amorphous InGaZnO4, In atom (bonded to 5 O; 3.58 Å from the defect) at an O vacancy holding one H (charge -1; as H on metal; the missing O was bonded to 2 In and 1 Ga; nearest metals Ga at 2.1 Å, Ga at 2.3 Å, In at 2.6 Å, In at 2.8 Å and In at 3.5 Å) / r²SCAN (remark: such values missed their lab check, which had only other elements; a learned potential made the glass; it may ionize in a larger cell; metals trap two of the electrons, and in HSE06 such forms are almost never as stable as charge +1) / quadrupole coupling C_Q of ¹¹⁵In 124 MHz / field-gradient asymmetry η 0.61
interstitial N in a stack of monoclinic HfO2(010) between TiN(001) electrodes with 7.5 more O per nm², in the electrode's outer plane at interface 1, 9.4×10¹³ per cm² / r²SCAN (remark: one site in one model) / length of the N atom's shortest bond, to N 1.4 Å / Bader charge of the N atom -0.97 e
the gas-phase dissociative ionization e⁻ + InMe(SiH3) → InMe⁺ + SiH3 + 2 e⁻ / CCSD(T)//ωB97X-D3(BJ) (remark: not checked against measurements) / thermochemical threshold energy at 0 K 8.44 eV
amorphous SiO2 with 4.1 OH per nm², reaction O-H* + hexyne → O-(hexyne·H)* (hexyne = 3-hexyne), 1.45 nm² cell, gas at 10 Pa / transition-state theory on HSE06-D3(BJ)//r²SCAN+rVV10 (remark: r2SCAN+rVV10 missed its lab check on sticking probabilities; one patch of a glass that a learned potential made; the slab has a lower form) / log10 of the net rate per site in s⁻¹, ignoring competing reactions (150 °C) -11.0 / log10 of the net rate per site in s⁻¹, ignoring competing reactions (250 °C) -9.2 / log10 of the net rate per site in s⁻¹, ignoring competing reactions (350 °C) -7.9 / log10 of the net rate per site in s⁻¹, ignoring competing reactions (450 °C) -7.0
β-Si₃N₄(0001) slab terminated by 6.0 NH₂ and 6.0 NH per square nanometer of surface, adsorbed product of the step N-H* + HfI4 → N-HfI3* + HI, adsorption density 0.67 nm⁻² / r²SCAN on r²SCAN+rVV10 geometries (remark: the product may have lower forms) / shift of the vacuum level by the adsorbate (relative to the adsorbate-free surface) 2.09 eV
Si* on Mo(110) with 12.5 pre-adsorbed C* per nm², 1.12 nm² of surface per periodic cell / rev-vdW-DF2 (remark: the surface itself rearranges; the layer rearranges into a lower form than its reference; the layer has a lower arrangement that the search missed; may include a further rebuilding of the surface) / net Bader charge on the adsorbate -0.42 e / work function change on adsorption 0.29 eV / highest harmonic wavenumber of the adsorbate 365 cm-1
CH₃CH₂CH₃(ads) → CH₃CH₂CH₂(ads) + H(ads) on Al-terminated θ-phase CuAl₂(001) / rev-vdW-DF2 (remark: this method missed its lab check) / activation barrier from the adsorbed reactant 1.41 eV / energy of the transition state relative to the gas-phase reactant 1.13 eV
baddeleyite-type hafnium oxide, Fe_Hf, charge +2, spin 3, about C1 symmetry, nucleus: O with 1 Fe at 2.04 Å and 3 Hf at 2.11 to 2.22 Å, 2.04 Å from the atom with the most spin / HSE06 (remark: a lower, rearranged state exists) / principal ¹⁷O hyperfine value (smallest in size) -8.54 MHz / principal ¹⁷O hyperfine value (middle in size) -8.62 MHz / principal ¹⁷O hyperfine value (largest in size) -17.5 MHz / core-polarization part of the isotropic ¹⁷O hyperfine coupling 2.74 MHz
slab model of the monoclinic ZrO₂ (100) surface (P21/c, free-standing, 3 cation layers), bare surfaces / r²SCAN+rVV10 (remark: not checked against measurements; the k-mesh can miss a band edge) / ionisation energy (face with the higher vacuum level) 6.91 eV / ionisation energy (face with the lower vacuum level) 5.73 eV / electron affinity (face with the higher vacuum level) 3.59 eV / electron affinity (face with the lower vacuum level) 2.41 eV / calculated band gap (counting any surface states) 3.32 eV
Si(100)-(2×1) surface with all dimers doubly occupied by F (one per dimer atom), one impact of a neutral 5 eV Cl atom, incident along the normal, on a line that passes 1.31 Å from Si 2.5 Å below the top and 0.63 Å from Si 3.9 Å below the top, slab at 0 K / r²SCAN molecular dynamics (remark: not checked against measurements; one trajectory, not a mean) / relaxed depth of the Cl that stays (below the host's highest atom, negative above it) -1.7 Å / number of the slab's bonds left broken (between the atoms that remain, after relaxing) 1 / number of new bonds in the slab (between the atoms that remain, after relaxing) 1
SiO₂/Si(001), Si atom (bonded to 1 H at 1.48 Å and 3 Si at 2.31 to 2.35 Å; bonded to the added H; 2.0 Å into the Si from the interface) at N on Si's site with added H (charge 0; 3.5 Å into the Si from the interface) in a stack / HSE06 ΔSCF (remark: atoms' shifts narrowly missed their lab check; one small model of the interface; the frozen core made Si's shifts 12% too large in test molecules) / core-level Si 2p binding-energy shift (relative to the same atom without the defect) -0.16 eV
orthorhombic dimolybdenum carbide, r2SCAN-relaxed structure, a < c < b / LAK + Boltzmann transport with a constant relaxation time (remark: the same calculation in r2SCAN missed its lab check on Hall coefficients for a constant mean free path) / ordinary weak-field Hall coefficient at 295 K (negative if electron-like) (field along a) -3.64 ×10⁻¹⁰ m³/C / ordinary weak-field Hall coefficient at 295 K (negative if electron-like) (field along b) 0.039 ×10⁻¹⁰ m³/C / ordinary weak-field Hall coefficient at 295 K (negative if electron-like) (field along c) -2.55 ×10⁻¹⁰ m³/C / ordinary weak-field Hall coefficient at 295 K (negative if electron-like) (averaged over directions) -2.05 ×10⁻¹⁰ m³/C
gaseous BMeI2, name: diiodo(methyl)borane / ωB97M-V without VV10//ωB97X-D3(BJ) (remark: not checked against measurements) / mean static electronic polarizability 14.4 Å³
hexagonal Al₅W (space group P6₃22), V_Al, Al site, Wyckoff position 6g / r²SCAN / relaxation volume (216-site supercell) -4.0 Å³ / distance from the vacant site to the nearest Al atom 2.62 Å
F-terminated α-Al₂O₃(0001) (10.2 F/nm²), reaction Al* + 3 F* + 3 SiCl4(g) → Al vacancy + AlCl3(g) + 3 SiFCl3(g) at a top Al atom (originally bonded to 3 F and 3 O), with surface reconstruction, 1.37 nm² surface cell / RPBE//r²SCAN+rVV10 (remark: r2SCAN+rVV10 missed its lab check on which materials etch; the starting site has a lower form; the surface has many rebuilt forms, and lower ones may exist) / overall reaction energy per atom removed 2.08 eV
HCOOH* → HCOO* + H* on Ru(0001) already carrying 9.8 × 10¹⁴ CO/cm², 1.02 nm² of surface per periodic cell / harmonic transition-state theory on RPBE//rev-vdW-DF2 / log10 of the forward rate constant in s⁻¹ (200 °C) 3.5 / log10 of the forward rate constant in s⁻¹ (300 °C) 5.1 / log10 of the forward rate constant in s⁻¹ (400 °C) 6.2 / log10 of the backward rate constant in s⁻¹ (300 °C, per site at unit coverages) 5.0
Si substitutional at the Hf site of freestanding single-layer 1T-HfS₂ / r²SCAN+rVV10 (remark: a lower bound, as the guest's own compounds aren't counted; not checked against measurements) / formation energy when neutral (Hf-rich, with Si from diamond-structure Si) 4.32 eV / formation energy when neutral (S-rich, with Si from diamond-structure Si) -0.89 eV
reaction Rh(EtCp)(cod)(g) + 15 O2(g) → Rh(s) + 15 CO2(g) + 21/2 H2(g), cod: 1,5-cyclooctadiene / r²SCAN+rVV10//rev-vdW-DF2 (remark: this method missed its lab check, putting depositions too far uphill) / electronic reaction energy -56.51 eV / reaction free energy with each gas at 1 bar (200 °C) -63.40 eV / reaction free energy with each gas at 1 bar (300 °C) -64.52 eV / reaction free energy with each gas at 1 bar (400 °C) -65.67 eV
Cl on O's site in amorphous In-Zn oxide (In:Zn = 5:1), charge +1, as a chloride ion, with Cl bonded to Zn at 2.34 Å, In at 2.60 Å, In at 2.62 Å, In at 2.83 Å, In at 2.93 Å / r²SCAN (remark: a learned potential made the glass) / highest harmonic wavenumber of the defect's atoms, with the host held 300 cm-1 / Bader charge of that Cl -0.66 e
chd adsorbed on Al-terminated Al3Ti(110), chd: 1,3-cyclohexadiene / rev-vdW-DF2 / zero-point energy change on adsorption -0.01 eV / net Bader charge on the adsorbate -0.92 e / work function change on adsorption (one adsorbate per 1.4 nm²) -0.21 eV / highest harmonic wavenumber of the adsorbate 3073 cm-1
H-terminated 4H-SiC(0001) with bilayer steps, reaction NH2(g) + H* → NH3(g) (abstraction by a radical) at a surface C atom at a step's edge, cell cross-section 2.62 nm² parallel to the surface / ωB97M-V//r²SCAN+rVV10 with a CCSD(T) cluster correction (remark: not checked against measurements) / adsorption energy before reaction (negative if bound) -0.23 eV / reaction energy (from the separated reactants to the separated products) -0.29 eV / reaction energy (from the separated reactants to the adsorbed products, before desorption) -0.55 eV / desorption energy of the gaseous product 0.26 eV
gaseous COBr, name: bromooxocarbon / ωB97M-V without VV10//ωB97X-D3(BJ) (remark: not checked against measurements) / mean static electronic polarizability 5.97 Å³
appearance of Cl⁺ from gaseous C₂H₃Cl under electron impact (co-products: C₂H₃ + 2 e⁻), parent molecule: chloroethylene / CCSD(T)//ωB97X-D3(BJ) / thermochemical threshold energy at 0 K 16.89 eV
CH₂CCH₂ adsorbed on (10-11)-oriented ε-TaN terminated by nitrogen atoms / optB88-vdW//rev-vdW-DF2 (remark: the same calculation in rev-vdW-DF2 missed its lab check on binding energies) / harmonic free energy of adsorption at 10 Pa (200 °C) -2.04 eV / harmonic free energy of adsorption at 10 Pa (300 °C) -1.76 eV / harmonic free energy of adsorption at 10 Pa (400 °C) -1.48 eV
a-In–Ga–Zn–O with cation ratio In:Ga:Zn = 2:2:1, O atom (bonded to 2 Ga and 1 Zn at 1.86 to 2.01 Å) (the lower in coupling of 2 such), quenched structure 1, no defects / LAK on r²SCAN geometries (remark: such values missed their lab check; a learned potential made the glass) / quadrupole coupling C_Q of ¹⁷O 4.91 MHz
an adlayer of atomic C on Si-terminated hexagonal MoSi2(10-11), 1.07 nm² cell / optB88-vdW//rev-vdW-DF2 (remark: not checked against measurements; the surface itself rearranges) / mean formation energy per adsorbate (3.7 per nm², against CH4(g) and H2(g)) 1.82 eV / mean formation energy per adsorbate (5.6 per nm², against CH4(g) and H2(g)) 1.77 eV / mean formation energy per adsorbate (7.5 per nm², against CH4(g) and H2(g)) 1.94 eV / mean formation energy per adsorbate (10.3 per nm², against CH4(g) and H2(g)) 2.13 eV / mean formation energy per adsorbate (11.2 per nm², against CH4(g) and H2(g)) 2.19 eV
amorphous In-Ga-Zn oxide (In:Ga:Zn = 5:1:3), Ga atom (bonded to 4 O; 3.92 Å from the defect) at an O vacancy (charge +2; the missing O was bonded to 2 In and 1 Zn; nearest metals Zn at 2.0 Å, In at 2.4 Å, In at 2.5 Å, In at 3.4 Å and In at 3.5 Å) / LAK on r²SCAN geometries (remark: such values missed their lab check; a learned potential made the glass) / quadrupole coupling C_Q of ⁷¹Ga 18.7 MHz
the gas-phase dissociative electron attachment e⁻ + tBuCOOH → tBu + HOCO⁻, parent molecule: pivalic acid / CCSD(T)//ωB97X-D3(BJ) (remark: not checked against measurements) / thermochemical threshold energy at 0 K 2.40 eV
α-calcium fluoride, As_Ca / r²SCAN with HSE06 band edges (remark: the host's gap may be too narrow) / transition level above valence band (+1/0) 5.81 eV / transition level below conduction band (+1/0) 3.63 eV / transition level above valence band (0/-1) 6.30 eV / transition level below conduction band (0/-1) 3.14 eV
near-interface trivalent silicon (two N back bonds, one O back bond), Si₄O₅N₂ on Si(001), 4.1 Å into the amorphous Si4O5N2 from interface 1, total charge 0, reaction: Si-H + H′2 → Si-H′ + HH′ / r²SCAN+rVV10 (remark: one path at one site in one model; not checked against measurements) / forward barrier 1.92 eV / reverse barrier 3.02 eV / reaction energy (final less initial state) -1.10 eV
AlN(10-10), with one F on each top Al and one H on each top N, after adsorbing 2.2 HF per nm², simulation cell with a 0.93 nm² cross-section parallel to the surface / r²SCAN+rVV10 (remark: a rebuilt layer, which a real surface needn't reach; from a provisional projection) / mean ICOHP of the intact back bonds to N before the modification (surface Al bonded to 1 F of the added atoms) -5.63 eV / mean ICOHP of the intact back bonds to N after the modification (surface Al bonded to 1 F of the added atoms) -5.90 eV
O vacancy decorated with 2 H atoms near the amorphous HfO₂/amorphous InGaZnO₄ interface, 6.3 angstroms inside the InGaZnO₄ (amorphous) from interface 1 / r²SCAN (remark: one site in one model; the passivant doesn't stay bonded at the defect; this method missed its lab check) / O-H bond length (charge state +4) 0.966 Å / harmonic O-H stretch wavenumber (charge state +4) 3765 cm-1 / anharmonic O-H stretch wavenumber (charge state +4) 3596 cm-1 / harmonic O-D stretch wavenumber (charge state +4) 2741 cm-1 / anharmonic O-D stretch wavenumber (charge state +4) 2650 cm-1